Computed values

We ran r2SCAN+rVV10 on a Hf atom (in C9H24HfN3; bonded to 3 N, and to 2 N of the surface) of the adsorbed product of the step N-H* + Hf(NEtMe)4 → N-Hf(NEtMe)3* + HNEtMe on (0001) surface of β-Si3N4 with NH2 and NH coverages of 6.0 and 6.0 nm⁻² (surface coverage 0.67 nm⁻²) (remark: the product may have lower forms) and found that its Hf-N bond length (min) is 2.06 Å, its Hf-N bond length (max) is 2.12 Å, its shortest Hf(adsorbate)–N(surface) bond length is 2.11 Å, its d_max(Hf–N) to the surface is 2.64 Å and its z coordinate relative to the highest non-hydrogen atom of the slab without adsorbate is 1.6 Å.